DFT results

Compound & Case & Method & Remark & Peak energy of the O K-edge absorption (5th of 5 peaks) [eV] \\
\hline
indium gallium oxide (amorphous, 3 In per 1 Ga) & O atom (neighbours Ga at 1.84 Å (which has 4 O), In at 2.09 Å (5 O), In at 2.30 Å (6 O)), defect-free, quenched sample 8, 1 eV broadening, energy scale calibrated to ZnO's measured peak & r2SCAN with half a core hole & such values missed their lab check; a learned potential made the glass & 547.1 \\
gallium zinc oxide (amorphous, 1 Ga per 2 Zn) & O atom (neighbours Ga at 1.83 Å (which has 4 O), Zn at 1.91 Å (4 O), Zn at 1.91 Å (4 O)), defect-free, quenched sample 7, rearranged to a lower form, 1 eV broadening, energy scale calibrated to ZnO's measured peak & r2SCAN with a full core hole & such values missed their lab check; a learned potential made the glass & 545.9 \\
amorphous In-Zn oxide (In:Zn = 2:1) & O atom (neighbours In at 2.07 Å (which has 5 O), In at 2.12 Å (5 O), In at 2.16 Å (5 O)), defect-free, quenched sample 7, 1 eV broadening, energy scale calibrated to ZnO's measured peak & LAK with a full core hole on r2SCAN geometries & such values missed their lab check; a learned potential made the glass & 545.9 \\